Calculated properties

crystal & symmetry & system & functional & average outward breathing displacement of the defect's nearest neighbours [Å] & largest atomic shift in the host crystal [Å] \\
\hline
ordered Cd$_{0.5}$Zn$_{0.5}$S & P3m1 & neutral missing Zn atom (v$_{Zn}$) (site 2 of 2), 32-atom supercell & PBEsol & 0.015 & 0.072 \\
B2 CoFe & Pm-3m & neutral missing Fe atom (v$_{Fe}$), 32-atom supercell & PBE & -0.014 & 0.025 \\
ordered Zr$_{0.25}$Hf$_{0.75}$O$_{2}$ & Pmmm & neutral missing O atom (v$_{O}$) (site 4 of 4), 24-atom supercell & PBEsol & 0.014 & 0.120 \\
tetragonal BaTiO$_{3}$ & - & neutral missing Ba atom (v$_{Ba}$), 40-atom supercell & PBEsol & 0.041 & 0.066 \\
hexagonal FeTe & P6$_{3}$/mmc & neutral missing Fe atom (v$_{Fe}$), 32-atom supercell & PBE & 0.019 & 0.055 \\
beta-Mn$_{2}$V$_{2}$O$_{7}$ & - & neutral missing O atom (Va$_{O}$) (2-fold site), 33-atom supercell & PBE & 0.441 & 0.444 \\
CoAl & R-3m & neutral antisite Al on the Co sublattice (Al$_{Co}$), 32-atom supercell & PBEsol & 0.041 & 0.112 \\
ordered Ga$_{0.5}$Al$_{0.5}$N & Cm & neutral missing N atom (v$_{N}$) (site 4 of 6), 24-atom supercell & PBEsol & -0.055 & 0.133 \\
TaNbVN3 & P3m1 & neutral Nb-on-V antisite, 24-atom cell & LDA & 0.043 & 0.046 \\
ordered Ge$_{0.5}$Si$_{2.5}$N$_{4}$ & Pm & neutral missing N atom (v$_{N}$) (site 5 of 8), 28-atom supercell & PBEsol & -0.092 & 0.194 \\
Nb$_{5}$CN$_{4}$ & I4/m & neutral missing Nb atom (v$_{Nb}$) (next to 2 C and 4 N), 30-atom supercell & PBE & -0.034 & 0.248 \\
Ge4SiC & P3m1 & neutral Si-on-Ge antisite (site 3 of 4), 24-atom cell & PBE & -0.040 & 0.048 \\
fergusonite YNbO$_{4}$ & C2/c & neutral missing Y atom (v$_{Y}$), 24-atom supercell & r2SCAN & 0.175 & 0.342 \\
ordered Sn$_{0.0625}$Ge$_{0.0625}$Si$_{0.875}$ & P-42m & neutral missing Si atom (v$_{Si}$) (site 5 of 5), 32-atom supercell & PBEsol & -0.427 & 0.450 \\
Nb$_{2}$VN$_{3}$ & Pmn2$_{1}$ & neutral missing N atom (Va$_{N}$) (next to 4 Nb and 2 V), 24-atom supercell & PBE & 0.023 & 0.078 \\
In2AlAs2Sb & P3m1 & neutral As-on-Sb antisite, 24-atom cell & PBEsol & -0.127 & 0.155 \\
InAlPAs & P3m1 & neutral Al-on-In antisite, 36-atom cell & PBEsol & -0.133 & 0.142 \\
PtCuAl$_{4}$ & I422 & neutral antisite Al on the Cu sublattice (Al$_{Cu}$), 24-atom supercell & r2SCAN & 0.069 & 0.112 \\
ordered WSe$_{1.5}$Te$_{0.5}$ & P3m1 & neutral antisite W on the Se sublattice (W$_{Se}$) (site 3 of 3), 24-atom supercell & rev-vdW-DF2 & -0.174 & 0.175 \\
ordered Ga$_{0.6}$Al$_{0.4}$P$_{0.4}$As$_{0.6}$ & R3m & neutral antisite Ga on the P sublattice (Ga$_{P}$) (next to 4 Al), 30-atom supercell & PBE & 0.069 & 0.102 \\
ordered Ge$_{0.3}$Si$_{0.7}$ & R3m & neutral antisite Si on the Ge sublattice (Si$_{Ge}$) (next to 4 Ge), 40-atom supercell & PBEsol & -0.037 & 0.047 \\
Heusler TiFe$_{2}$Sn & - & neutral antisite Fe on the Sn sublattice (Fe$_{Sn}$), 32-atom supercell & PBE & -0.089 & 0.089 \\
BaSrPI & R3m & neutral Ba vacancy, 28-atom cell & PBEsol & 0.133 & 0.143 \\
Ge$_{7}$Si$_{5}$ & P3m1 & neutral missing Ge atom (v$_{Ge}$) (site 4 of 7), 48-atom supercell & r2SCAN & -0.165 & 0.202 \\
TaW2MoSi8 & P2/m & neutral Si vacancy (next to 1 Mo, 5 Si, 2 Ta and 2 W), 24-atom cell & r2SCAN & 0.015 & 0.087 \\
2H-WSe$_{2}$ & - & neutral antisite Se on the W sublattice (Se$_{W}$), +1% biaxial strain in the (0001) plane, 24-atom supercell & PBE+D3(BJ) & 0.082 & 0.154 \\